## ordered Ba0.5Sr0.5TiO3 (Cm), (001)-plane biaxial strain: +3%
PBEsol results
energy relative to the unstrained cell: 11.22 meV/atom
mean in-plane stress, positive in tension: 4.765 GPa